First-principles data

nisbite (nickel diantimonide), (010) slab, 9.6 Å slab by LDA -> DOS near EF (about ±0.2 eV) 0.533 states/eV per atom
(110)-oriented tetragonal tungsten disilicide surface [#139], 6.9 Å slab by PBEsol -> DOS near EF (about ±0.2 eV) 0.714 states/eV per atom
hexagonal Cu3Sn intermetallic [#194], (0001) slab, 4.3 Å slab by PBEsol -> DOS near EF (about ±0.2 eV) 0.518 states/eV per atom
lead selenide, slab model of the (110) surface, about 15 Å thick, with cadmium in place of the outermost lead by LAK -> valence band maximum below the vacuum level 4.96 eV
cubic calcium hydride fluoride [#216], Ba incorporated on the Ca sublattice, substitution level 1/8 by PBEsol -> substitution energy E_sub 0.94 eV
ScNbP2Br2 [Pm], sheet, 2 layers by PBE+D3(BJ) -> cleaving energy 0.43 J m⁻²
(0001)-oriented hexagonal germanium dioxide surface, 7.5 Å slab by PBEsol -> valence band maximum below the vacuum level 8.17 eV
FeNiB2 [P21/m], (010) surface, 4.5 Å film by PBEsol (remark: doubtful) -> surface energy γ 3.32 J m⁻²
cubic MoAl12 intermetallic [#204], (001) slab, 11.4 Å slab by PBE -> work function 4.07 eV
orthorhombic GeSi3O8 [#65], Al incorporated on the Si sublattice (site 1 of 2), substitution level 1/6 by PBE (remark: doubtful: it includes the strain energy of another functional's geometry) -> substitution energy E_sub 0.57 eV
orthorhombic W2GeSi3 [#38], neutral Si-site vacancy (next to 5 Si and 5 W), supercell size: 36 atoms by PBE -> DOS near EF (about ±0.4 eV) 0.297 states/eV per atom
alpha-LiErO2 by revTPSS -> largest atomic spin magnetic moment 2.739 μB